First-principles data

DD-PBE0 on HSE06 geometries gives the N–P complex (N_i–P_N) in wurtzite gallium nitride (charge 0, spin 1/2, about Cs symmetry, nucleus: Ga with 4 N at 1.93 to 1.96 Å, 5.07 Å from the atom with the most spin, mean of 2 alike) a ⁶⁹Ga quadrupole coupling constant of -5.61 MHz and a Voronoi spin population of the atom of 0.004 electrons.